First-principles data

When ZrNiSi3 [P2/m, No. 10] is calculated with MACE-MPA-0 (machine-learned potential), the bulk elastic modulus is 141 GPa.
When LiNbCoAl [F-43m, No. 216] (-1.6% uniaxial strain along [110]) is calculated with HSE06, the atomic volume is 12.6 Å^3/atom.
When Ti4AuAl3 [P4/mmm] is calculated with SCAN+rVV10, the D(E) averaged from about 0.2 eV below to about 0.2 eV above EF is 0.824 states/eV per atom.
We ran r²SCAN on Rb2HgSnSe4 [I-42m, No. 121] and found that its bulk elastic modulus is 21 GPa.
When ordered Zn0.75Hg0.25Se [Fmm2, No. 42] (Aem2 order) is calculated with SevenNet-0 (machine-learned potential), the E_f is -0.58 eV/atom.
When α-O [C2/m] (at 4.5 GPa) is calculated with mTASK, the computed band gap is 3.13 eV.
When Sn2ZnN [P6_3/mmc, No. 194] (on the lattice of Ti2ZnN) is calculated with LAK, the D(E) averaged from about 0.2 eV below to about 0.2 eV above EF is 0.283 states/eV per atom.
We ran MACE-MPA-0 (machine-learned potential) on CoAg4Cu3 [P3m1, No. 156] (-0.75% biaxial strain in the (10-10) plane) and found that its energy relative to the unstrained structure is 0.813 meV per atom and its ⟨σ∥⟩ (tension positive) is -1.161 GPa.